DFT results

Q: What does RPBE ΔSCF on r²SCAN+rVV10 geometries give for a surface Ru atom (bonded to O and 9 Ru, and to N of the adsorbate; 1.0 Å below the adsorbate-free surface's top heavy atom) beside intact adsorbed SiH2(NEt2)2 on Ru(0001)-(2×2) with 0.25 ML of O in hcp sites (surface coverage 0.57 nm⁻²) (remark: its lab check passed, but had no case like this; partly dissociated, with a bond stretched by over 18%; at best metastable, as a reacted form is lower; a bond of the surface opens)?
A: The core-level Ru 3d5/2 binding energy (from the Fermi level, calibrated to one measured line) is 280.14 eV and the core-level Ru 3d5/2 binding-energy shift (relative to the substrate's own line) is 0.14 eV.